DFT results

rhombohedral Al13 Fe3 (No. 161), (134̄1) face, spin-restricted / r2SCAN / surface energy: 1.53 J/m²
tetragonal Ag1 In2 Y1 (No. 139), (114) face / r2SCAN / surface energy: 0.95 J/m²